Simulation summary

| compound | system | functional | remark | result |
|---|---|---|---|---|
| a free-standing (010) film of 6 cation layers cut from monoclinic (P21/c) Hf0.5Zr0.5O2 | Hf and Zr in alternate planes, 1×2 cell, bare | one-shot HSE06 on r2SCAN+rVV10 orbitals and geometries | not checked against measurements | surface formation energy (mean of both faces) 1.4 J/m²; excess energy over the monoclinic bulk crystal (space group P21/c) 374.2 meV per cation |
| isolated slab with 8 metal-atom layers built from bulk ferroelectric Pca21 ZrO2 in the (110) orientation | polarization axis c, +3% applied biaxial strain, adsorbate-free | HSE06 on r2SCAN+rVV10 geometries | not checked against measurements | surface formation energy (mean of both faces, relative to the equally strained crystal) 1.4 J/m²; E_rel (ref. bulk m-phase, P21/c, at zero strain) 566.5 meV per cation; E_rel of the parent bulk at equal strain (ref. unstrained bulk m-phase, P21/c) 138.0 meV per cation; vacuum-level difference ΔE_vac between the two sides (absolute value) 0.01 eV |
| a free-standing (100) film of 8 cation layers cut from tetragonal (P42/nmc) HfO2 | indexed on a 3.6 × 3.6 × 5.2 Å cell, with 2 × (O replaced by 2 F) on each face per 37 Å² cell | one-shot HSE06 on r2SCAN+rVV10 orbitals and geometries | not checked against measurements; it may have no barrier to the lower form; only metastable | surface formation energy (mean of both faces, relative to the crystal and free HF and H2O at 0 K) -0.4 J/m²; excess energy over the bulk monoclinic (P21/c) polymorph and free HF and H2O molecules at 0 K 28.7 meV per cation |
| brookite TiO2(001) (Pbca, free-standing slab, 6 cation layers) | indices for (a, b, c) = (9.2, 5.4, 5.1) Å, substitutional NH on O sites, 2 per 50 Å² on each side | r2SCAN on r2SCAN+rVV10 geometries | not checked against measurements | surface formation energy (mean of both faces, relative to the crystal and free NH3 and H2O at 0 K) 1.8 J/m²; reaction energy relative to the bare film per O replaced by NH, with NH3 consumed and H2O released (negative if favorable) 1.010 eV |